When tetragonal AlPt₃Mg₄ [#123] (fixed Mg₄Pt₃In cell) is calculated with AM05, the theoretical band gap is 0.0 eV.
When cubic LaAgRb₂Cl₆ [#225] ((110) biaxial strain, ε∥ = +1.5%, ε⊥ = 0) is calculated with HSE06@PBE, the theoretical smallest direct gap is 5.544 eV.
When CsCl-type ZrCu (+4.5% strain applied along the [111] axis) is calculated with DFT-PBEsol, the density of states within about 0.2 eV of the Fermi level is 1.381 states/eV per atom, the mean Fermi velocity is 2.972 10⁵ m/s, the energy relative to the unstrained cell is 11.07 meV/atom and the uniaxial stress, positive in tension is 4.614 GPa.
We ran DFT-r2SCAN on monoclinic TiCaP₂O₈ [#12] ((100) plane strained biaxially by +2.4%) and found that its lattice constant a is 7.871 Å, its lattice constant b is 5.355 Å, its lattice constant c is 7.174 Å, its density is 3.052 g/cm³, its mean distance to the nearest neighbour is 1.629 Å and its shortest distance from P to its first shell of neighbours is 1.501 Å.
We ran AK13 on PNO2F6 [C2/m] (+1% biaxial strain in the (001) plane) and found that its theoretical band gap is 3.3 eV.
We ran DFT-r2SCAN on FeMnNi3 [Cmcm] (at 7.5 GPa) and found that its volume is 11 Å³/atom.
When orthorhombic MgPbSe₂ [#59] (+3% [010]/[100] shear strain) is calculated with HSE12s, the theoretical band gap is 1.5 eV.
When monoclinic ordered Ta₀.₂₅Nb₀.₇₅N [#11] (at p = 6 GPa) is calculated with DFT-r2SCAN (remark: doubtful: the cell's symmetry or starting geometry may have kept it from a lower structure), the density of states within about 0.4 eV of the Fermi level is 0.347 states/eV per atom.
When monoclinic Y₆As₂SbBi₃ [#12] (-1.5% strain applied along the [100] axis) is calculated with DFT-r2SCAN, the longest distance from As to its first shell of neighbours is 2.988 Å and the mean transverse strain is 0.266 %.
When tetragonal OsRuLaSi₂ [#119] is calculated with PET-OMat-S (machine-learned potential), the volume is 18 Å³/atom.
When monoclinic Cu₄AgRu₃ [#8] is calculated with SevenNet-0 (machine-learned potential) (remark: without LO-TO splitting), the highest zone-center phonon frequency is 233 cm-1.
We ran HSE06@PBE on an atomically thin sheet of ordered W₀.₅Mo₀.₅S₁.₅Te₀.₅ (biaxially strained in plane by +3.2%) and found that its theoretical band gap is 1.2 eV.